Within r²SCAN, Cs5CoCl4F4 (No. 65) is found to have a D_calc of 3.78 g/cm^3, a signed distance to the hull of all other phases (positive above) of 28 meV atom⁻¹ and a cohesive energy Ec of 3.55 eV atom⁻¹.
Cs2Au2Se3 (No. 15) was studied in r²SCAN+rVV10, where its D_calc equals 6.44 g/cm^3, its signed distance to the hull of all other phases (positive above) equals 10 meV atom⁻¹ and its cohesive energy Ec equals 3.24 eV atom⁻¹.
Within r²SCAN, La4Cu3MoO12 (No. 229) is found to have a D_calc of 7.06 g/cm^3, a signed distance to the hull of all other phases (positive above) of 188 meV atom⁻¹, a cohesive energy Ec of 5.76 eV atom⁻¹ and a DOS at EF of 0.29 per eV per atom.
Within r²SCAN, Ca(HF2)2 (No. 70) is found to have a D_calc of 2.66 g/cm^3 and a signed distance to the hull of all other phases (positive above) of -38 meV atom⁻¹. When Ca(HF2)2 (phase not stated) is measured, the density is 2.613 g/cm³.
Within r²SCAN+rVV10, Bi2IBr (No. 12) is found to have a D_calc of 7.10 g/cm^3, a signed distance to the hull of all other phases (positive above) of 8 meV atom⁻¹ and a cohesive energy Ec of 2.44 eV atom⁻¹.
Within GGA-PBEsol, Ni2BeSi (No. 4) is found to have a D_calc of 6.43 g/cm^3 and a DOS at EF of 0.26 per eV per atom.
Within GGA-PBE, Cs2SiS3 (No. 12) is found to have a D_calc of 3.08 g/cm^3, a signed distance to the hull of all other phases (positive above) of -214 meV atom⁻¹ and a cohesive energy Ec of 3.69 eV atom⁻¹.
Within GGA-PBE, MnTiF6 (No. 148) is found to have a D_calc of 2.85 g/cm^3, a signed distance to the hull of all other phases (positive above) of -67 meV atom⁻¹ and a cohesive energy Ec of 5.06 eV atom⁻¹. Experimentally, MnTiF6 (VF3 type, R-3c) has a density of 3.09 g/cm³ (powder, X-ray density).
Within r²SCAN, CeIrSi (P213) is found to have a D_calc of 9.38 g/cm^3, a signed distance to the hull of all other phases (positive above) of -5 meV atom⁻¹, a cohesive energy Ec of 6.30 eV atom⁻¹ and a DOS at EF of 0.57 per eV per atom.
Within r²SCAN, MoGa2 (Cmcm) is found to have a D_calc of 8.62 g/cm^3, a signed distance to the hull of all other phases (positive above) of -3 meV atom⁻¹, a cohesive energy Ec of 3.94 eV atom⁻¹ and a DOS at EF of 0.29 per eV per atom.
LuAgF4 (I4/mcm) was studied in r²SCAN, where its D_calc equals 7.14 g/cm^3 and its cohesive energy Ec equals 5.08 eV atom⁻¹.
Within r²SCAN, W2OsB (No. 19) (non-spin-polarized) is found to have a D_calc of 18.41 g/cm^3, a cohesive energy Ec of 7.72 eV atom⁻¹ and a DOS at EF of 0.38 per eV per atom.
InReO4 (I41/a) was studied in r²SCAN, where its D_calc equals 5.77 g/cm^3, its signed distance to the hull of all other phases (positive above) equals 192 meV atom⁻¹ and its cohesive energy Ec equals 5.13 eV atom⁻¹.
RbMgI3 (No. 62) was studied in r²SCAN+rVV10, where its D_calc equals 4.40 g/cm^3, its signed distance to the hull of all other phases (positive above) equals -12 meV atom⁻¹ and its cohesive energy Ec equals 2.83 eV atom⁻¹.
Dy3Te2S3 (No. 12) was studied in r²SCAN, where its D_calc equals 6.12 g/cm^3.
PdTiF6 (No. 149) was studied in r²SCAN, where its D_calc equals 4.29 g/cm^3 and its cohesive energy Ec equals 4.57 eV atom⁻¹.
Within r²SCAN+rVV10, CsZnPdF5 (No. 74) is found to have a D_calc of 5.22 g/cm^3, a signed distance to the hull of all other phases (positive above) of 11 meV atom⁻¹ and a cohesive energy Ec of 3.76 eV atom⁻¹.
YHO (No. 62) was studied in r²SCAN, where its D_calc equals 4.69 g/cm^3, its signed distance to the hull of all other phases (positive above) equals -29 meV atom⁻¹ and its cohesive energy Ec equals 5.60 eV atom⁻¹.
Within r²SCAN, Co4Cr16O39 (No. 25) is found to have a D_calc of 5.04 g/cm^3, a signed distance to the hull of all other phases (positive above) of 42 meV atom⁻¹, a cohesive energy Ec of 5.11 eV atom⁻¹ and a DOS at EF of 0.18 per eV per atom.
Within r²SCAN+U, K2FeSiO4 (Pc) is found to have a D_calc of 3.21 g/cm^3 and a signed distance to the hull of all other phases (positive above) of -6 meV atom⁻¹.
HgCd2AsAt3 (No. 25) was studied in r²SCAN+rVV10, where its D_calc equals 6.98 g/cm^3.
Mg3ZrTaN5 (No. 8) was studied in r²SCAN, where its D_calc equals 6.41 g/cm^3 and its cohesive energy Ec equals 5.69 eV atom⁻¹.
YNiPdSn (No. 216) was studied in r²SCAN, where its D_calc equals 8.56 g/cm^3, its signed distance to the hull of all other phases (positive above) equals 109 meV atom⁻¹, its cohesive energy Ec equals 4.67 eV atom⁻¹ and its DOS at EF equals 0.56 per eV per atom.
LaMn3Ni3 (No. 194) was studied in r²SCAN, where its D_calc equals 7.34 g/cm^3, its signed distance to the hull of all other phases (positive above) equals 88 meV atom⁻¹, its cohesive energy Ec equals 4.11 eV atom⁻¹ and its DOS at EF equals 0.57 per eV per atom.